* vapor-phase ligand metathesis of AlH(CH3)2 with SiH(CH3)3 giving AlH2(CH3) and Si(CH3)4: ωB97M-V//ωB97X-D3(BJ) κ_Eckart (highest TS, 100 °C) 1, κ_Eckart (highest TS, 200 °C) 1, κ_Eckart (highest TS, 300 °C) 1, κ_Eckart (highest TS, 400 °C) 1
* gas-phase protolysis MoHCp(CO)3 + HCOOH → MoH(HCOO)(CO)3 + CpH: ωB97M-V//ωB97X-D3(BJ) κ_Eckart (highest TS, 100 °C) 3.8, κ_Eckart (highest TS, 200 °C) 2.2, κ_Eckart (highest TS, 300 °C) 1.7, κ_Eckart (highest TS, 400 °C) 1.5
* gas-phase addition WOF4 + SiCl(CH3)3 → W(Si(CH3)3(O))ClF4: ωB97M-V//ωB97X-D3(BJ) κ_Eckart (highest TS, 100 °C) 1, κ_Eckart (highest TS, 200 °C) 1, κ_Eckart (highest TS, 300 °C) 1, κ_Eckart (highest TS, 400 °C) 1
* vapor-phase ligand metathesis of SiF4 with SiH2I2 giving SiF3I and SiH2FI: ωB97M-V//ωB97X-D3(BJ) κ_Eckart (highest TS, 100 °C) 1, κ_Eckart (highest TS, 200 °C) 1, κ_Eckart (highest TS, 300 °C) 1, κ_Eckart (highest TS, 400 °C) 1
* insertion reaction SiH(CH3)3 + SiF2 → CH3SiH(CH3)SiF2CH3 in the gas phase: ωB97M-V//ωB97X-D3(BJ) κ_Eckart (highest TS, 100 °C) 1.1, κ_Eckart (highest TS, 200 °C) 1.1, κ_Eckart (highest TS, 300 °C) 1, κ_Eckart (highest TS, 400 °C) 1
* abstraction reaction IrH(PF3)4 + H → Ir(PF3)4 + H2 in the gas phase: ωB97M-V//ωB97X-D3(BJ) κ_Eckart (highest TS, 100 °C) 1.2, κ_Eckart (highest TS, 200 °C) 1.1, κ_Eckart (highest TS, 300 °C) 1.1, κ_Eckart (highest TS, 400 °C) 1.1
* formation of Nb((CH3)3CNH)(N(CH3)2)3(CH3O) from Nb((CH3)3CN)(N(CH3)2)3 and CH3OH in the gas phase: ωB97M-V//ωB97X-D3(BJ) κ_Eckart (highest TS, 100 °C) 3.1, κ_Eckart (highest TS, 200 °C) 2.1, κ_Eckart (highest TS, 300 °C) 1.6, κ_Eckart (highest TS, 400 °C) 1.4
* gas-phase abstraction Rh(EtCp)(CO)2 + Cl → Rh(cyclo[C(CH2CH2)CHCHCHCH])(CO)2 + HCl: ωB97M-V//ωB97X-D3(BJ) κ_Eckart (highest TS, 100 °C) 1, κ_Eckart (highest TS, 200 °C) 1, κ_Eckart (highest TS, 300 °C) 1, κ_Eckart (highest TS, 400 °C) 1